Calculated properties

[hybrid DFT (HSE06)] zinc-blende GaP (F-43m), N on P's site next to a vacancy of Ga, charge -1, spin 1, about C3v symmetry, nucleus: P with 3 Ga at 2.34 to 2.36 Å, with the most spin, mean of 3 alike (remark: the isotropic part lacks core polarization): ³¹P A-tensor principal component of least magnitude = 177 MHz, middle principal phosphorus-31 HFC value by magnitude = 180 MHz, ³¹P principal hyperfine coupling constant (largest in magnitude) = 413 MHz